Simulation summary

According to r2SCAN meta-GGA, the Σ59 (7-13)[11-2] symmetric tilt grain boundary in fluorite NiSi2 has a shortest Ni-Ni contact of 2.60 Å, a smallest distance between an nickel atom and any silicon atom of 2.20 Å and a shortest Si-Si contact of 2.37 Å.

At the r2SCAN meta-GGA level, a twin boundary on the (111) plane of MnP-type NiSi shows a shortest Ni-Ni contact of 2.59 Å, a smallest distance between an nickel atom and any silicon atom of 2.23 Å and a shortest Si-Si contact of 2.27 Å.